When the Rh2Si-terminated MnP-type RhSi(101) / 4 atomic planes of hcp Ru(0001) / Rh2Si-terminated MnP-type RhSi(101) junction (listed from the bottom up, matched at 3:12:3 surface cells, strained by up to 2.8%, close-packed rows parallel, the two leads twinned) is calculated with r2SCAN (remark: an idealized interface), the sum of net atomic Bader charges in the bottom RhSi per unit area is 2.0 e/nm², the net Bader charge per unit area of the Ru is -3.6 e/nm² and the net Bader charge per area of the upper RhSi is 1.7 e/nm².